First-principles data

Ag2MnO3 (No. 12) | r2SCAN | density ρ 7.07 g/cm^3 | energy above the lowest-energy combination of other phases 41 meV atom⁻¹ | E_coh per atom 3.98 eV/atom
HfLi2MgNb2O18W3 (No. 143) | r2SCAN | density ρ 6.44 g/cm^3 | energy above the lowest-energy combination of other phases 42 meV atom⁻¹ | E_coh per atom 6.37 eV/atom
CuCrSe2 (R3m) | r²SCAN+rVV10 | density ρ 6.03 g/cm^3 | energy above the lowest-energy combination of other phases 42 meV atom⁻¹ | E_coh per atom 3.90 eV/atom
HfInO6Ta (No. 102) | r2SCAN | density ρ 8.49 g/cm^3 | energy above the lowest-energy combination of other phases 42 meV atom⁻¹ | E_coh per atom 6.73 eV/atom
BiF6Sb (No. 31) | r2SCAN | density ρ 6.18 g/cm^3 | energy above the lowest-energy combination of other phases 26 meV atom⁻¹ | E_coh per atom 3.78 eV/atom
InS (P31m) | r2SCAN | density ρ 4.72 g/cm^3 | energy above the lowest-energy combination of other phases 111 meV atom⁻¹ | E_coh per atom 3.27 eV/atom [experimental value: InS (Pnnm): density = 5.18 g/cm³]
BBe7 (No. 225) | PBEsol | density ρ 2.02 g/cm^3 | energy above the lowest-energy combination of other phases 236 meV atom⁻¹ | N(EF) 0.25 per eV per atom
BiHf2O7Pr (No. 4) | r2SCAN | density ρ 8.73 g/cm^3
tungsten dioxide (WO2) (No. 87) | HSE06 | density ρ 9.96 g/cm^3 | energy above the lowest-energy combination of other phases 224 meV atom⁻¹ [experimental value: WO2 (δ, P21/c): density = 10.82 g/cm³ (theoretical (X-ray) density)]
orthorhombic palladium diselenide (No. 61) | r2SCAN | density ρ 6.34 g/cm^3 | energy above the lowest-energy combination of other phases -41 meV atom⁻¹ | E_coh per atom 3.38 eV/atom [experimental value: density = 6.77 g/cm³ (distorted pyrite-type orthorhombic)]
Fe2O9Sr3Te (No. 164) | r²SCAN+U | density ρ 5.78 g/cm^3 | energy above the lowest-energy combination of other phases -19 meV atom⁻¹
Mg2Zn3Ga (P63/mmc) | r2SCAN | density ρ 5.30 g/cm^3 | energy above the lowest-energy combination of other phases 24 meV atom⁻¹ | E_coh per atom 1.91 eV/atom | N(EF) 0.23 per eV per atom
CuRe8Ti5 (No. 123) | r2SCAN | density ρ 14.30 g/cm^3 | energy above the lowest-energy combination of other phases 92 meV atom⁻¹ | E_coh per atom 6.59 eV/atom | N(EF) 0.63 per eV per atom
BaMg2P4SrZn2 (No. 164) | r²SCAN+rVV10 | density ρ 3.91 g/cm^3 | energy above the lowest-energy combination of other phases 24 meV atom⁻¹ | E_coh per atom 3.52 eV/atom
scandium monocarbide (ScC) (No. 122) | r2SCAN | density ρ 3.72 g/cm^3 | energy above the lowest-energy combination of other phases 120 meV atom⁻¹ | E_coh per atom 6.30 eV/atom | N(EF) 0.21 per eV per atom [experimental value: ScC (hexagonal): density = 3.577 g/cm³ (X-ray)]
Ba6O5 (No. 123) | r²SCAN+rVV10 | density ρ 5.88 g/cm^3 | energy above the lowest-energy combination of other phases 46 meV atom⁻¹ | E_coh per atom 5.04 eV/atom | N(EF) 0.31 per eV per atom
Bi2S5SnSr (No. 156) | r2SCAN | density ρ 5.39 g/cm^3 | energy above the lowest-energy combination of other phases 69 meV atom⁻¹ | E_coh per atom 3.55 eV/atom
Mg2O6SbTl (No. 146) | r²SCAN+rVV10 | density ρ 6.81 g/cm^3 | energy above the lowest-energy combination of other phases 5 meV atom⁻¹ | E_coh per atom 4.62 eV/atom
aluminum orthoborate (AlBO3) (No. 12) | r2SCAN | density ρ 3.79 g/cm^3 | energy above the lowest-energy combination of other phases 82 meV atom⁻¹ | E_coh per atom 6.54 eV/atom
AlB2Li2 (No. 166) | r²SCAN+rVV10 | density ρ 1.68 g/cm^3 | energy above the lowest-energy combination of other phases 123 meV atom⁻¹ | E_coh per atom 4.02 eV/atom | N(EF) 0.25 per eV per atom
Bi2GeS4 (No. 166) | r²SCAN+rVV10 | density ρ 6.05 g/cm^3 | energy above the lowest-energy combination of other phases 68 meV atom⁻¹ | E_coh per atom 3.41 eV/atom
F3HMn2 (No. 14) | r2SCAN | density ρ 3.75 g/cm^3 | energy above the lowest-energy combination of other phases 54 meV atom⁻¹ | E_coh per atom 4.03 eV/atom
Sc15CO6N8 (Immm) | r2SCAN | density ρ 4.38 g/cm^3 | E_coh per atom 6.69 eV/atom | N(EF) 0.19 per eV per atom
BaF6Ni2 (No. 162) | r²SCAN+U | density ρ 4.48 g/cm^3 | energy above the lowest-energy combination of other phases 28 meV atom⁻¹